gaseous PtH(CH3)2Br
functional: ωB97X-D3(BJ)
dipole moment: 4.29 D

surface-hydroxylated m-HfO2(-111) (2.3 OH_t and 2.3 OH_br per nm²), Zr atom (in C4H12N2Zr; bonded to 2 N, and to 4 O of the surface) of the adsorbed product of the step O-H* + O-Zr(NMe2)3* → (O)2Zr(NMe2)2* + HNMe2 (earlier: Zr(NMe2)4 binds at O-H and loses NMe2 as HNMe2), 0.76 nm⁻² coverage
functional: PBEsol ΔSCF on r2SCAN+rVV10 geometries
remark: not checked against measurements; the product may have lower forms; less sure for a transition metal in a compound
Zr 3d5/2 chemical shift relative to Zr bonded to 4 N in gaseous Zr(N(CH3)2)4: 0.34 eV

layered hexagonal (held flat) Zn0.67Mg0.33O with La on 8.33% of the cation sites and compensating vacancies on 4.17% of the cation sites, stress-free, one quasi-random Zn26Mg16La4O48 cell
functional: r2SCAN+rVV10
Q_Bader(Zn), mean: 1.29 e
Q_Bader(Mg), mean: 1.74 e
Q_Bader(La), mean: 2.03 e
Q_Bader(O), mean: -1.45 e

bare Rh(111), Mo atom (in Cl3MoO; bonded to O and 3 Cl, and to 3 Rh of the surface) of the adsorbed product of the step MoOCl4 → MoOCl3* + Cl*, coverage 1.01 per nm²
functional: r2SCAN ΔSCF on r2SCAN+rVV10 geometries
remark: its lab check passed, but had no case like this; its calibration, in a metal, may not carry over; the product may have lower forms; less sure for a transition metal in a compound
Mo 3d5/2 core-level binding energy relative to E_F (calibrated against one experimental peak): 229.31 eV

gas-phase abstraction Sc(Me-amd)3 + CH3 → Sc(CH3NC(CH3)NCH2)(Me-amd)2 + CH4, Me-amd: N,N'-dimethylacetamidinate
functional: transition-state theory with Eckart tunneling on ωB97M-V//ωB97X-D3(BJ)
remark: not checked against measurements
log10 of the ratio of reaction rate to collision rate at 100 °C in the high-pressure limit: -7.6
log10 of the ratio of reaction rate to collision rate at 200 °C in the high-pressure limit: -7.0
log10 of the ratio of reaction rate to collision rate at 300 °C in the high-pressure limit: -6.5
log10 of the ratio of reaction rate to collision rate at 400 °C in the high-pressure limit: -6.1

the reaction CH3CH2OH* → CH2CH2OH* + H* on Ir(111) precovered with 1.9 (Cp) per nm², 1.61 nm² cell
functional: harmonic transition-state theory on RPBE//rev-vdW-DF2
remark: the layer has a lower arrangement that the search missed
log10(k_rev/s⁻¹) at 300 °C, per site at unit coverages: 5.8

molybdenite (moly disulfide) in #194, Ta-F pair (Ta_Mo–F_S), 2H, expt. lattice, 0 charge state
functional: DFT (r2SCAN)
S Bader charge (mean of 2 atoms, 3.4 Å from defect centre): -0.63 e
net atomic charge from Bader analysis for one Mo atom 4.0 Å from the center of the defect: 1.24 e
S Bader charge (mean of 2 atoms, 4.1 Å from defect centre): -0.63 e
net atomic charge from Bader analysis for one S atom 4.5 Å from the center of the defect: -0.61 e

Si(OCH2)(OCH3)3 + CH4 abstraction channel of the gas-phase Si(OCH3)4 + CH3 reaction
functional: ωB97X-D3(BJ)
entropy change from separated reactants to the transition state on the doublet potential energy surface at 298 K and 1 bar: -131.2 J/(mol K)
ZPE(TS) − ΣZPE(isolated reactants) for the doublet path: -2.5 kJ mol⁻¹

the reaction Hf(N(CH3)2)3(NH3)* → Hf(N(CH3)2)3(NH2)* + H* on Hf/N-terminated HfN(100)
functional: rev-vdW-DF2
remark: this method puts whole depositions too far uphill
ΔE_r (each adsorbed species calculated separately): -1.81 eV

an O vacancy with 2 N in place of 2 O beside it near the interface of amorphous Al2O3 on β-Ga2O3(-201), 1.1 Å into the β-Ga2O3 from interface 1
functional: hybrid DFT (HSE06)
remark: one site in one model; the defect moves or rebonds away from this site; includes a wider rearrangement of the stack; a broken-symmetry spin state; this method missed its lab check
Fermi-level position of the +2/+1 charge-state crossover above the β-Ga2O3 VBM: 1.96 eV

amorphous gallium-zinc oxide (5:1 Ga:Zn), O atom (neighbours Ga at 1.79 Å (which has 4 O), Ga at 1.91 Å (5 O), Ga at 2.01 Å (4 O); 2.52 Å from the defect) at interstitial H (charge -1; as H on metal; nearest metals Ga at 1.6 Å, Ga at 2.3 Å, Ga at 2.6 Å, Ga at 3.0 Å and Ga at 3.2 Å)
functional: DFT (r2SCAN)
remark: not checked against measurements; a learned potential made the glass; usually not the lowest form at this charge; without the cell's charged background, about 0.2 eV higher per unit of positive charge; with the core hole its sign may differ
initial-state chemical shift of the O 1s binding energy from its mean in the defect-free film: -0.41 eV
O 1s BE shift (initial state only, same atom, defective minus pristine): -0.52 eV

ferroelectric Pca2_1 ZrO2(001) film sandwiched between Mo(110) electrodes under short-circuit conditions, 8 cation planes thick, bcc Mo strained to fit the film, abrupt single-domain model, polarization counted from cubic fluorite, with 1 O removed for each outermost cation at its top interface
functional: TASK on r2SCAN+rVV10 geometries
remark: not checked against measurements; such voltages were far off in lab checks, mostly with the wrong sign
top-minus-bottom electron barrier asymmetry at D = 0, expressed as a voltage: -0.70 V

cubic carbon (C) in #227, W at a substitutional site (W_C), net charge -1, 1 unpaired e⁻, 1E20 defects/cc, temperature 300 K, relaxation-time approx., free-carrier scattering omitted
functional: HSE06 (partly with r2SCAN force constants) + T-matrix and Boltzmann transport
remark: the same calculation in r2SCAN missed its lab check on dopants that give free carriers; leaves out scattering by the defect's spin or reorientation; rough, as its electronic state depends on the k-points; the force constants are rough
phonon frequency at 50% thermal conductivity accumulation: 12 THz
MFP at the 50% point of the phonon thermal conductivity accumulation function: 120 nm

cubic hafnium(IV) carbide (HfC) in #225, vacancy-mediated migration of Fe, substitutional on the C site, paired with V_C
functional: PBEsol on r2SCAN geometries
remark: not checked against measurements; activation energies built on it missed their lab check
E_m (3D): 2.26 eV
energy of the highest solute–vacancy exchange transition state above the lowest-energy solute–vacancy pair: 0.26 eV

CuAu-type InGaAs2, H-Si pair (H_i–Si_In), In and Ga in alternate (001) planes (the real alloy is mostly random), charge 0, atom: Si with 1 H at 1.52 Å and 4 As at 2.39 to 2.91 Å, part of the defect
functional: DFT (r2SCAN)
Si Bader charge q (ground state): 1.50 e

α-quartz silicon(IV) oxide in #154, Zr-Ga pair (Zr_Si–Ga_Si), charge 0, spin 1/2, about C1 symmetry, nucleus: Ga with 4 O at 1.75 to 1.93 Å, part of the defect, 1.93 Å from the atom with the most spin
functional: r2SCAN on HSE06 geometries
remark: HSE06, which gave the structure, may spread the hole too far; the isotropic part lacks core polarization; in a test radical the isotropic part was over 25% off the all-electron value
gallium-69 contact hyperfine constant: -76.5 MHz
anisotropic part (A∥ − a_iso)/2 of the ⁶⁹Ga hyperfine interaction: -1.12 MHz

interstitial C near the interface of amorphous HfO2 on amorphous In3GaZn2O8, 0.9 Å into the amorphous In3GaZn2O8 from interface 2, bonded to 3 O at charge +4, bonded to 1 In + 2 O at charge +2, Fermi level at the VBM of amorphous In3GaZn2O8, against graphite
functional: hybrid DFT (HSE06)
remark: one site in one model; includes a wider rearrangement of the stack; not converged with the cell's size; not checked against measurements
ΔE_f, charge state +3: -4.09 eV

amorphous In-Zn oxide (In:Zn = 5:1), In atom (bonded to 6 O; 3.97 Å from the defect) at interstitial H (charge +1; as a hydroxyl; nearest metals Zn at 2.5 Å, In at 2.6 Å, In at 2.6 Å, In at 3.0 Å and Zn at 3.2 Å)
functional: DFT (r2SCAN)
remark: such values missed their lab check, which had only other elements; a learned potential made the glass
¹¹⁵In C_Q: 142 MHz
EFG tensor asymmetry: 0.26

m-zirconium(IV) oxide, C-Al pair (C_O–Al_Zr), charge +2, at a 3-fold site of O, C1 symmetry, local vibrational mode: the highest of 2, mainly a stretch of O-C
functional: DFT (r2SCAN)
fraction of the mode's kinetic energy localized on the defect's C atom: 0.62
normalized kinetic energy distribution (KED) weight in the mode for a neighboring O atom 1.34 Å away from the defect's C: 0.33
normalized kinetic energy distribution (KED) weight in the mode for a neighboring O atom 1.39 Å away from the defect's C: 0.03

O at an interstitial site near the interface between the WS2 monolayer and its amorphous HfO2 overlayer, amorphous HfO2 layer, 3.7 Å away from interface 2, bonded to 2 hafnium atom(s) when the charge is 0 and 4 when it is -2
functional: HSE06+D3(BJ)
remark: one site in one model; a metastable level; includes a wider rearrangement of the stack; its depth differs with its charge; this method missed its lab check
CTL (-1/-2) referenced to the VBM of single-layer WS2: 0.10 eV
E_CBM(monolayer WS2) − ε(-1/-2): 1.97 eV
trap energy E_T − E_V for the -1/-2 transition, with respect to the a-HfO2 valence band: 1.39 eV
E_c − E(-1/-2), amorphous HfO2: 4.16 eV

amorphous 1:1:2 indium-gallium-zinc oxide, Zn atom (bonded to 4 O; 3.54 Å from the defect) at an O vacancy (charge 0; the missing O was bonded to 1 In and 2 Zn; nearest metals Zn at 1.9 Å, Zn at 2.0 Å, Ga at 2.7 Å, In at 2.7 Å and Zn at 3.5 Å)
functional: DFT (r2SCAN)
remark: such values missed their lab check; a learned potential made the glass
⁶⁷Zn quadrupolar coupling constant C_Q: 41.8 MHz
EFG tensor asymmetry: 0.20

hexagonal tantalum diboride (TaB2) in #191, vacancy-mediated migration of Ru, substitutional on the Ta site, paired with V_Ta
functional: DFT (r2SCAN)
remark: not checked against measurements; the ideal crystal is unstable in this method; activation energies built on it missed their lab check
migration barrier within the (001) plane: 4.79 eV
upper bound on the migration barrier for three-dimensional diffusion: 7.79 eV
energy of the highest solute–vacancy exchange transition state above the lowest-energy solute–vacancy pair: 2.66 eV

gaseous Zn(NCO), name: (isocyanato)zinc
functional: binary-encounter-Bethe (BEB) theory on Hartree-Fock orbitals with an ωB97M-V threshold
remark: this method missed its lab check
peak electron-impact TICS: 7.05 Å²

MgZnO2 (Pmc21) with Ce on 3.12% of the Zn sites (6.6×10²⁰ cm⁻³), ordered alloy, periodic array of neutral dopants, at the undoped r2SCAN lattice, no spin-orbit coupling
functional: DFT (r2SCAN)
remark: not checked against measurements; its carriers are neither clearly free nor bound
mean energy of the second-lowest minority-spin Ce f level in the conduction band (above the valence band edge): 5.82 eV
bottom of the second-lowest minority-spin Ce f level in the conduction band (above the valence band edge): 5.6 eV
top of the second-lowest minority-spin Ce f level in the conduction band (above the valence band edge): 6.49 eV
filling of the second-lowest minority-spin Ce f level in the conduction band: 0.0 %
share on Ce of the second-lowest minority-spin Ce f level in the conduction band: 50 %

interstitial H in a non-crystalline In-Ga-Zn mixed oxide (In:Ga:Zn = 1:4:1 by moles of metal), Fermi energy at E_C, chemical potential set by ½H2
functional: HISS
remark: a learned potential made the glass; the activation energy is too high, to judge by measurements
standard deviation over samples of the minimum E_form plus long-range migration barrier, charge state +1: 0.16 eV

CH3 adsorbed on the Mo(321) surface with 2.4 preadsorbed Cp ligands per nm², supercell area of 1.67 nm²
functional: rev-vdW-DF2
remark: the layer has a lower arrangement that the search missed
minimum adsorbate–surface C–Mo distance: 2.29 Å
r_max(C–H), adsorbate-internal bonds: 1.12 Å

reaction of Ti(OH)3(OTiF2(OH)) with H2O2 in water to yield TiF2(OH)(OOH) and Ti(OH)4, 1 M undissociated species in pure water, implicit solvent only
functional: ωB97M-V/C-PCM//B3LYP-D4
remark: checked against only a few measurements
reaction free energy at 25 °C: 6.5 kJ mol⁻¹

Cu on Pt(111)-supported pseudomorphic bilayer Ru (one adatom)
functional: r2SCAN+rVV10
remark: the added element's arrangement is assumed
shortest adatom–Ru bond length at the global-minimum site: 2.49 Å
height h at the preferred adsorption site, above the top atom of the clean surface: 1.83 Å
Bader charge at the most stable site: 0.01 e
magnitude of the Hirshfeld atomic spin population N↑ − N↓ of the adatom at the minimum-energy site: 0.00 μB
energy cost of moving from the fcc to the hcp hollow: -0.079 eV

amorphous In-Ga-Zn oxide (In:Ga:Zn = 1:3:6), H atom (neighbours Zn at 1.67 Å (which has 3 O), Zn at 1.70 Å (2 O); nearest O at 2.58 and 2.75 Å) at an O vacancy holding one H (charge -1; as H on metal; the missing O was bonded to 1 Ga and 3 Zn; nearest metals Zn at 1.5 Å, Ga at 1.7 Å, Zn at 2.0 Å, Zn at 2.3 Å and Ga at 3.4 Å)
functional: HSE06 on r2SCAN geometries
remark: such values missed their lab check, which had only other elements; a learned potential made the glass; metals trap two of the electrons, and in HSE06 such forms are almost never as stable as charge +1
NQCC C_Q for ²H: 0.059 MHz
EFG tensor asymmetry: 0.42

amorphous Ga2O3, O atom (bonded to 3 Ga; 3.94 Å from the defect) at interstitial H (charge -1; as H on metal; nearest metals Ga at 1.6 Å, Ga at 1.8 Å, Ga at 2.8 Å, Ga at 2.9 Å and Ga at 3.0 Å)
functional: DFT (r2SCAN)
remark: not checked against measurements; a learned potential made the glass; usually not the lowest form at this charge; without the cell's charged background, about 0.2 eV higher per unit of positive charge; with the core hole its sign may differ
initial-state chemical shift of the O 1s binding energy from its mean in the defect-free film: -0.14 eV
O 1s BE shift (initial state only, same atom, defective minus pristine): -0.06 eV

a-Zr2Al2O7, one Ar atom, at one cell's bottleneck, in a ring of 2 Al, 3 Zr and 5 O atoms, centred 1.29 Å from the nearest atom of the undisturbed glass, closest contact Ar to O 2.43 Å, at the transition state
functional: r2SCAN+rVV10
remark: a learned potential made the glass; bonds of the glass change; a lower path may be missing
net Bader charge of the argon atom: -0.08 e
largest shift in position of a host atom: 1.26 Å
glass strain energy: 3.24 eV
strain energy not recovered on removing the gas: 0.06 eV

cubic gallium monophosphide (GaP) in #216, struck Ga lattice atom, single 27.1 eV recoil along [-1 0.15 0.55] in a 144-atom cell at 0 K, 4-fold P coordination, launched 46° from the vector to a bonded neighbour, initial line of flight passing 1.1 Å from the P atom 4.4 Å ahead
functional: DFT (r2SCAN)
remark: not checked against measurements
max. PE over trajectory frames (perfect lattice taken as zero): 19.36 eV